Calculated properties

Ba2HgAsBi [Cmc21, #36], (100)-oriented surface, 9.6 Å film by HISS => calculated direct gap Eg,dir 0.730 eV
Au8InSn2 [C2/m, #12] by DFT (PBEsol) => unit-cell parameter a 15.26 Å, cell length b 4.152 Å, c lattice constant 6.705 Å, ρ 15.69 g/cm^3, average nearest-neighbor distance ⟨dNN⟩ 2.888 Å, angle between the a and c axes of the conventional cell 106.0 °
AgAlS2 (silver aluminium sulfide) [R-3m, #166] by DFT (PBEsol) => ΔHf -0.75 eV atom⁻¹
Mn3Co4Pt [P-4m2, #115], substitutional Ru on the Co site (Ru_{Co}) (site 2 of 3), 1 in 16 by r2SCAN meta-GGA (remark: doubtful: the cells may be in different spin or electronic states, so their differences needn't come from the stated change) => electronic density of states near the Fermi level (within about 0.4 eV) 0.662 states/eV per atom, spin polarisation in the vicinity of the Fermi level -18.93 %, net μ_spin per cell 23.2 Bohr magnetons
RhAsS [Pmn21, #31], (010)-oriented surface, 9.4 Å film by DFT (PBEsol) (remark: doubtful) => vacuum work function 4.65 eV
TaIr [I41/amd, #141], (101)-oriented surface, 10.6 Å film by r2SCAN meta-GGA => surface formation energy 3.21 J m⁻²
FeCo3Ge [Cmcm], (001) surface, 7.9 Å film by r2SCAN meta-GGA => average nearest-neighbor distance ⟨dNN⟩ 2.398 Å, geometric slab thickness excluding atomic radii 6.324 Å, minimum atomic pair distance r_min 2.368 Å
Rb2K2CdP2 [R-3m, #166], (11-20)-oriented surface, 5.8 Å film by DFT (PBEsol) => calculated direct gap Eg,dir 0.582 eV
Hf4TaC3N2 [Cm, #8], neutral Hf vacancy (V_{Hf}) (site 2 of 4), 30-atom cell, from the pure elements by r2SCAN meta-GGA => E_form 5.20 eV
ordered W0.5Mo0.5Se2 [P-6m2, #187], substitutional Ga on the W site (Ga_{W}), 1 in 4 by r2SCAN meta-GGA (remark: doubtful) => net μ_spin per cell 0.192 Bohr magnetons, largest local magnetic moment (spin contribution) 0.021 Bohr magnetons
AuGa, slab cut parallel to the (10-10) plane, about 10 Å thick by DFT (PBEsol) => vacuum work function 4.28 eV
SrAg2GeS4 [Pmn21, #31] by SevenNet-l3i5 (machine-learned potential) => GH 8.98 GPa, Hill-averaged Young's modulus 25.19 GPa, Poisson's ratio (Voigt–Reuss–Hill average) 0.402, polycrystalline longitudinal sound velocity 3.624 km/s, transverse sound velocity vt of the polycrystalline aggregate 1.468 km/s, θD from the mean sound velocity 169.0 K
Y2ScAlO6 [R-3, #148], (11-20)-oriented surface, 5.5 Å film by DFT (PBEsol) => surface formation energy 1.14 J m⁻²
MnGa12 [Im-3, #204], substitutional Co on the Mn site (Co_{Mn}), 1 in 4 by r2SCAN meta-GGA (remark: doubtful) => unit-cell parameter a 7.587 Å, mean dopant-site bond length (CN = 12) 2.711 Å, relative variation of the volume per atom -1.222 %
GeCu2O4 [C2/c, #15], substitutional Ti on the Ge site (Ti_{Ge}), 1 in 4 by DFT-LDA => net μ_spin per cell 0.000 Bohr magnetons, largest local magnetic moment (spin contribution) 0.000 Bohr magnetons
HfNi2B2 [I4/mmm, #139], (100)-oriented surface, 5.1 Å film by HSEsol => vacuum work function 4.33 eV
CoPt2Ni3 [P-3m1], (10-10) surface, 6.8 Å film by SevenNet-0 (machine-learned potential) => surface formation energy 1.73 J m⁻²
Ag2Cu [P-3m1], neutral Cu vacancy (12-fold site), 36-atom cell by HSE06 hybrid DFT => electronic density of states near the Fermi level (within about 0.4 eV) 0.232 states/eV per atom
CoNi [Pmmn, #59], neutral Co vacancy (V_{Co}) (next to 4 Co and 8 Ni), 24-atom cell by r2SCAN meta-GGA => electronic density of states near the Fermi level (within about 0.4 eV) 0.890 states/eV per atom, spin polarisation in the vicinity of the Fermi level -69.43 %, net μ_spin per cell 28.36 Bohr magnetons, largest local magnetic moment (spin contribution) 1.956 Bohr magnetons
ordered InP0.5As0.5 [P3m1, #156], substitutional Si on the P site (Si_{P}) (site 3 of 4), 1 in 12 by HSE06 hybrid DFT (remark: doubtful) => net μ_spin per cell 0.000 Bohr magnetons, largest local magnetic moment (spin contribution) 0.000 Bohr magnetons
HfPd6Ag [P4/mmm, #123], substitutional Pt on the Pd site (Pt_{Pd}) (next to 4 Ag and 8 Pd), 1 in 24 by DFT (PBEsol) => electronic density of states near the Fermi level (within about 0.4 eV) 0.793 states/eV per atom
Ba2CdP2 [Cmc21, #36], (100)-oriented surface, 4.4 Å film by DFT (PBEsol) => E_vac − E_CBM 1.41 eV
Hf3Zr4CN6 [P1, #1], neutral N vacancy (V_{N}) (site 2 of 6), 28-atom cell, from the pure elements by OFR2 (remark: doubtful: it includes the strain energy of another functional's geometry) => E_form 3.47 eV
SiO2 (silicon dioxide) [P1, #1], substitutional F on the O site (F_{O}) (site 7 of 8), 1 in 16 by DFT (PBEsol) => net μ_spin per cell 1 Bohr magnetons
MoTe2, Nb substituting for Mo in a sheet, 1 in 12 by r2SCAN+D3(BJ)-ATM (remark: doubtful) => substitution energy -0.55 eV
Ag3Pd3InSb [Imm2, #44] by MS-PBEl => calculated energy gap 0.00 eV
ZnSe [R3m], (11-20) surface, 4.0 Å film by DFT (PBEsol) => surface formation energy 0.33 J m⁻² [measured: ZnSe (F-43m): surface energy 0.6 J/m² ((110) face, fracture energy, fracture experiments)]
Mn2Co4Ga2C [I4/mmm, #139], (101)-oriented surface, 16.8 Å film by HSE06 hybrid DFT (remark: doubtful: the cells may be in different spin or electronic states, so their differences needn't come from the stated change) => total magnetic moment per atom 1.28 μB per atom
Cu2TlAlSe4 [I-4], Zn substituting for Al, 1 in 4 by PET-MAD-S 1.6+D3(BJ) (machine-learned potential) => substitution energy 0.71 eV
SrCa5Zn6 [Cmmm, #65] by HSE06 hybrid DFT (remark: doubtful: it includes the strain energy of another functional's geometry) => ΔHf -0.16 eV atom⁻¹
TiTaIr2Co4 [Pmm2, #25], neutral Co vacancy (V_{Co}) (site 2 of 4), 32-atom cell by r2SCAN+rVV10 => electronic density of states near the Fermi level (within about 0.4 eV) 0.710 states/eV per atom, spin polarisation in the vicinity of the Fermi level -53.74 %, net μ_spin per cell 15.75 Bohr magnetons, largest local magnetic moment (spin contribution) 1.332 Bohr magnetons
Ru2CoNi2Al5 [P4mm, #99], (110)-oriented surface, 8.3 Å film by OFR2 => electronic density of states near the Fermi level (within about 0.2 eV) 0.541 states/eV per atom